First-principles data

With r²SCAN, we obtain for a threefold-coordinated In atom (two P neighbors, one O neighbor, one dangling bond) near the Al2O3/In-terminated InP(001) interface (0.5 Å into the InP from interface 1, the upper cation-terminated (001) face of InP against Al2O3, total charge 0, reaction: In-H → bare In + H on a nearby anion) (remark: one path at one site in one model; not checked against measurements) a barrier for the forward reaction of 0.95 eV, a reverse activation energy of 0.38 eV and a ΔE = E_final − E_initial of 0.57 eV.
With r²SCAN, we obtain for InP (F-43m) with Pb on 6.25% of the In sites (1.2×10²¹ cm⁻³) (periodic array of neutral dopants, at the undoped r2SCAN+rVV10 lattice, no spin-orbit coupling) (remark: not checked against measurements; its carriers are neither clearly free nor bound) a theoretical average position of the spin-majority impurity-derived gap band with respect to the valence band top of 1.03 eV, a theoretical minimum energy E_min of the impurity-derived majority-spin gap states (vs. VBM) of 0.59 eV, a theoretical highest energy of the dopant-induced gap band in the majority spin channel with respect to the VBM of 1.12 eV, a majority-spin in-gap impurity band (IB) filling factor of 94 %, a Pb-projected weight of the in-gap impurity band (majority spin) of 26 % and a total projected weight on Pb's neighbors of the in-gap impurity states in the majority spin channel of 48 %.
Calculations on an Al atom (in C2H5Al; bonded to 2 C, and to 2 O of the surface) of the adsorbed product of the step O-AlMe2* + O → O-AlMe(CH2)* + OH (earlier: AlMe3 monomer binds at O-H and loses Me as CH4) on hydroxylated α-Al2O3(0001) surface with 15.3 bridging OH groups per nm² (coverage 0.73 per nm²) with r2SCAN on r2SCAN+rVV10 geometries (remark: the product may have lower forms) yield an atoms-in-molecules (AIM) charge on Al in the ground state of 2.38 e, a QTAIM charge of Al in the presence of the core hole, including the hole's charge of 2.62 e and a change in adsorbate Bader electron population from the ground state to the core-hole state (overestimates electron transfer) of 0.28.
With HSE06 + a hydrogenic model with r2SCAN's band mass, we obtain for the point defect Se_Sb in ordered AlSb0.75As0.25 [P-43m, No. 215] (an ordered alloy) (remark: spin-orbit coupling matters here, and is left out; this method missed its lab check) a trap level E_t − E_v (+1/0) of 1.40 eV and a trap depth E_c − E_t (+1/0) of 0.02 eV.
Calculations on a surface Ni atom (bonded to 4 Si, and to W of the adsorbate; 0.1 Å above the adsorbate-free surface's top heavy atom) beside intact adsorbed W(NtBu)2(NMe2)2 on bare NiSi(010), in the setting Pnma, whose b is the shortest axis (coverage 0.44 per nm²) with r2SCAN on r2SCAN+rVV10 geometries (remark: the thin slab distorts; the surface is metastable, as it has a lower form; partly dissociated, with a bond stretched by over 18%) yield an atoms-in-molecules (AIM) charge on Ni in the ground state of -0.66 e and a QTAIM charge of Ni in the presence of the core hole, including the hole's charge of -0.29 e.
Calculations on the protolysis reaction H2O + SiH2(N(CH3)2)(OH) → H2 + SiH(N(CH3)2)(OH)2 in the gas phase with CCSD(T)//ωB97X-D3(BJ) yield an enthalpy change of the reaction at 298 K of -107.7 kJ mol⁻¹.
With rev-vdW-DF2, we obtain for WCl6* + H* → WCl5* + HCl* on Si-terminated tetragonal WSi2(112) at a precoverage of 7.2 H/nm² (1.24 nm² cell) (remark: this method missed its lab check on clean surfaces' barriers; the layer rearranges into a higher form than its reference, and a lower one may exist; the clean surface's value is doubtful) a transition-state destabilisation relative to the clean surface, both energies referenced to the gas (positive = less stable) of 1.39 eV.
With HISS, we obtain for the N_O–Mg_Zn pair in InGaZnO4 [P2/m, No. 10] (with its cations ordered, on the O site with 2 Ga + 2 Zn neighbours at a mean 2.03 Å, net spin 1 μB at charge 0 and 0 μB at charge -1) (remark: the pair isn't bound at some charges) a generalized coordinate change ΔQ, charge states 0/-1 of 3.17 amu^½ Å and a maximum atomic displacement between charge states 0 and -1 of 0.21 Å.
Calculations on loss of one I atom from adsorbed AlI4 to the surface, forming AlI3* and I*, on Al-terminated Al3Ti(110) with harmonic transition-state theory on optB88-vdW//rev-vdW-DF2 (remark: the same calculation in rev-vdW-DF2 missed its lab check on barriers; a pose with a barely broken bond is lower) yield a log₁₀ of the forward rate constant k_f (s⁻¹) at 200 °C of 6.8, a log₁₀ of the forward rate constant k_f (s⁻¹) at 300 °C of 7.8 and a log₁₀ of the forward rate constant k_f (s⁻¹) at 400 °C of 8.5.
With PBEsol at r2SCAN's lattice, we obtain for the N_O–Mg_Ga pair in β-Ga2O3 [C2/m, No. 12] (charge +3, at a 6-fold site of Ga and a 3-fold site of O, C1 symmetry, local vibrational mode: the 2nd highest of 2, an asymmetric O-N-O stretch) (remark: its lab check passed, but had no case like this) a ν_harm of 981 cm^-1.
With HSE06 on r2SCAN+rVV10 geometries, we obtain for nitrogen- and chlorine-codoped monoclinic ZrO2, space group P21/c, with N on 3.12% and Cl on 3.12% of anion sites (stress-free, Zr32O60N2Cl2 cell) (remark: not checked against measurements) a ΔE_HOMO relative to the polar Pca2_1 phase, aligned at the anions of -0.18 eV and a ΔE_CBM vs polar Pca21 phase (anion alignment) of -0.17 eV.
Calculations on the reaction CH3CH2CH2CH3* → CH3CH2CH2CH2* + H* on Rh(100) with RPBE//rev-vdW-DF2 yield an E_a,app (from the gas-phase reactant) of 1.04 eV.
Calculations on Si(CH3)(OH)2–OSiH3 + H3O⁺(aq) (Si–O acid hydrolysis, low-k OSG cluster model) (6 further explicit waters, etchant at 1 mol/L, associative path) with PBE0-D3(BJ)/SMD//B3LYP-D4 (remark: this method missed its lab check; probably too high, as the hydronium must stay beside the bond) yield a relative Gibbs energy of the pre-reactive complex (25 °C, separated reactants as zero) of 9.3 kJ mol⁻¹, a ΔG_TS1 referenced to the separate reactants (Si–O bond making and H transfer, T = 25 °C) of 75.9 kJ mol⁻¹, a Gibbs energy of the addition intermediate at 25 °C measured from the isolated reactants of 77.3 kJ mol⁻¹, a Gibbs energy at 25 °C of the second transition state, where the silicon–oxygen bond breaks, referenced to infinitely separated reactants of 79.1 kJ mol⁻¹ and a G(product complex) − G(separated reactants) at 25 °C of 30.4 kJ mol⁻¹.
Calculations on an In atom (bonded to 6 O; 3.94 Å from the defect) at an O vacancy holding one H (charge -1; as H on metal; the missing O was bonded to 1 In and 3 Zn; nearest metals Zn at 1.9 Å, Zn at 2.0 Å, Zn at 2.1 Å, In at 2.6 Å and Zn at 3.1 Å) in amorphous In-Zn oxide (In:Zn = 1:5) with r²SCAN (remark: not checked against measurements; a learned potential made the glass; metals trap two of the electrons, and in HSE06 such forms are almost never as stable as charge +1; without the cell's charged background, about 0.2 eV higher per unit of positive charge; with the core hole its sign may differ) yield an initial-state contribution to the In 1s binding energy shift from the average over In atoms in the defect-free film of -0.21 eV and an initial-state ΔBE(In 1s) vs. the same atom without the defect of 0.03 eV.
With HSE06-D3//r2SCAN+rVV10, we obtain for PH3 on the pristine SrO-terminated (001) surface of tetragonal SrTiO3 (coverage 0.83 per nm², intact) (remark: not checked against measurements; the real surface's reconstruction is left out) an adsorption energy (negative if bound) of -0.53 eV.
With r2SCAN+rVV10, we obtain for a neutral O atom on C's site in 4H-SiC(11-20):H surface (1.07 nm² cell) (remark: includes a rearrangement of the surface) a mean length of the O atom's bonds to the host (in the top atomic layer) of 1.67 Å, a mean length of the O atom's bonds to the host (in the second atomic layer) of 1.67 Å and a mean length of the O atom's bonds to the host (in the fourth atomic layer) of 1.82 Å.
With r2SCAN molecular dynamics, we obtain for the recoil ejection of Si from the surface of α-cristobalite SiO2(101) with 4.9 single silanols per nm², then modified (OH replaced by Cl: 1.2 per nm²) (kick along the outward normal to the Si atom, which has 4 Si-O bonds to the surface and lies 2.77 Å below the highest atom, 1.63 nm² cell at 0 K) (remark: not checked against measurements) an estimated outward translational energy of the desorbed Si atom after a recoil of 30.48 eV of 1.61 eV.
With r2SCAN on HSE06 geometries, we obtain for the point defect Mg_Si in 3C-SiC (3C polytype, charge -1, spin 1/2, about C3v symmetry, nucleus: Si with 4 C at 1.88 to 1.89 Å, 4.59 Å from the atom with the most spin, mean of 3 alike) (remark: the isotropic part lacks core polarization) a ²⁹Si isotropic hyperfine coupling constant of -2.45 MHz and an A_dip(²⁹Si) (A∥ = A_iso + 2A_dip) of -1.30 MHz.
Calculations on a Zn atom (bonded to 4 O; 3.60 Å from the defect) at an O vacancy (charge 0; the missing O was bonded to 2 Ga and 1 Zn; nearest metals Ga at 1.0 Å, Ga at 2.0 Å, Zn at 2.4 Å, Zn at 3.1 Å and Zn at 3.6 Å) in amorphous oxide with a metal composition of In:Ga:Zn = 1:3:6 with r²SCAN (remark: not checked against measurements; a learned potential made the glass; with the core hole its sign may differ) yield an initial-state contribution to the Zn 1s binding energy shift from the average over Zn atoms in the defect-free film of -0.32 eV and an initial-state ΔBE(Zn 1s) vs. the same atom without the defect of -0.33 eV.
With r2SCAN+rVV10//rev-vdW-DF2, we obtain for SiOCH(CH3)2 on Si/Ti-terminated Ti5Si3(0001) (remark: the same calculation in rev-vdW-DF2 missed its lab check; run without spin, with rev-vdW-DF2's change with spin added; the program warned about an electronic state) a ΔE_f [CH4(g)/H2O(g)/SiH4(g)/H2(g) reference] of 0.44 eV.
Calculations on a surface Ta atom (bonded to 10 Ta, and to Ta of the adsorbate; 0.3 Å below the adsorbate-free surface's top heavy atom) beside the adsorbed product of the step TaCl5 → TaCl4* + Cl* on adsorbate-free Ta(110) (coverage 0.81 per nm²) with RPBE ΔSCF on r2SCAN+rVV10 geometries (remark: its lab check passed, but had no case like this; the product may have lower forms) yield a Ta 4f7/2 binding energy (referenced to the Fermi level, calibrated to one measured line) of 21.34 eV and a ΔE_B(Ta 4f7/2) relative to the substrate line of -0.22 eV.
With optB88-vdW//rev-vdW-DF2, we obtain for the surface reaction CH3OH* → CH3O* + H* over ZrSi2(021), Si-terminated, axes c < a < b (remark: the same calculation in rev-vdW-DF2 missed its lab check) an intrinsic activation energy of the surface step, from the adsorbed reactant of 0.36 eV and an E_a,app (from the gas-phase reactant) of -0.41 eV.
With PBE0-D3(BJ)/SMD//B3LYP-D4, we obtain for HO2⁻-mediated oxidation of the Si-Si bond of SiH3-SiH3 (cluster model for Si) in water (no further explicit waters, etchant at 1 mol/L, an alternative to the lowest path found, multistep oxidation) (remark: this method missed its lab check; with so few waters the barrier may be far off) a ΔG‡(25 °C, largest rise from reactants or any earlier minimum) of 31.5 kJ mol⁻¹.
With B3LYP-D4/C-PCM, we obtain for the second transition state of Si-O bond rupture in the wet etching of SiO2 by aqueous HF2⁻ (cluster model Si(OH)3-OSi(OH)2F) (3 further explicit waters, etchant at 1 mol/L, associative path; at this point: Si-O breaks and H transfer) a Si–O distance to the leaving group of 1.954 Å and an abs(ν_imag) of 156 cm^-1.